DFT results

Task: estimate the TASK on r²SCAN geometries result for diamond (space group Fd-3m) doped with 0.781 at.% substitutional gallium on carbon sites (1.4×10²¹ atoms/cm³) (without spin-orbit coupling, periodic arrangement of neutral dopant atoms, undoped bulk r2SCAN cell dimensions) (remark: not checked against measurements).
Answer: computed intrinsic band gap of the host material 4.302 eV

Task: estimate the r2SCAN result for 4H-SiC (P63mc) doped with beryllium to 3.0×10²¹ cm⁻³ (6.25% of the silicon sites) (periodically repeated neutral dopants, h site coordinated by 4 C, r2SCAN lattice constants of the pristine host, site symmetry 3m, no SOC) (remark: not checked against measurements).
Answer: computed intrinsic band gap of the host material 2.605 eV

Q: What does r²SCAN on r²SCAN+rVV10 geometries give for γ-InSe (R3m) with Cd on 2% of the In sites (3.4×10²⁰ cm⁻³) (bulk layered crystal, periodic array of neutral dopants, site beside 3 Se and 1 In (in its layer's upper half, along z), at the undoped r2SCAN+rVV10 lattice, site symmetry 3m, no spin-orbit coupling) (remark: not checked against measurements)?
A: The computed intrinsic band gap of the host material is 0.812 eV.

Task: estimate the HSE06 on r²SCAN geometries result for Si₃Ge in the P-4m2 structure with 2.08% substitution of Si by Be (7.5×10²⁰ cm⁻³) (ordered alloy host, neutral dopants in a periodic supercell, site with 2 Si and 2 Ge neighbors, lattice fixed at undoped r2SCAN values, C_2v site, without spin-orbit coupling) (remark: not checked against measurements).
Answer: computed intrinsic band gap of the host material 0.908 eV